DFT results

r2SCAN gives Cu2NiZrO4 in P2/m a formation energy of -1.80 eV atom⁻¹.

MACE-MPA-0 (machine-learned potential) gives InNiRhZr in No. 216 a formation energy of -0.54 eV atom⁻¹.

HSE06 predicts that Ti3ZrRu4 in Pmmm has a formation energy of -0.94 eV atom⁻¹.

PET-OMat-S (machine-learned potential) gives Sn3Ag2Ba in No. 191 a formation energy of -0.31 eV atom⁻¹.